m-HfO<sub>2</sub>, complex of a F substitutional on O and a Si substitutional on Hf, charge 0, spin 1/2, on the O site with 3 Hf at a mean 2.08 Å, about C1 symmetry, nucleus: O with 1 Si at 1.72 Å and 2 Hf at 2.12 to 2.13 Å, 1.72 Å from the atom with the most spin by PBEsol on HSE06 geometries -> isotropic ¹⁷O HFCC -31.8 MHz, uniaxial hyperfine constant b of the oxygen-17 nucleus (A∥ = a + 2b) -7.68 MHz, N↑ − N↓ in the atom's Voronoi cell 0.050 electrons